Calculations on aqueous-phase Si–N bond cleavage by H2O, aided by F⁻, in the SiN_x model cluster SiF3-NHSiH3 (extra explicit waters: 3, etchant: 1 M, mechanism: associative) with PBE0-D3(BJ)/SMD//B3LYP-D4 (remark: this method missed its lab check) yield a ΔG(separated reactants → adduct IM3) at 25 °C of -46.2 kJ mol⁻¹, a ΔG(TS4) vs. separated reactants (Si–F cleavage, 25 °C) of 20.7 kJ mol⁻¹, a relative Gibbs energy of intermediate 4 (adduct, 25 °C, separated reactants taken as zero) of -19.2 kJ mol⁻¹, a Gibbs energy of the fifth transition state relative to the separated reactants (Si-O forms, 25 °C) of 7.8 kJ/mol, a Gibbs free energy of the fifth intermediate (adduct) relative to the separated reactants at 25 °C of -17.7 kJ mol⁻¹ and a Gibbs energy of the sixth transition state relative to the separated reactants (Si-N breaks and H transfer, 25 °C) of -5.5 kJ/mol.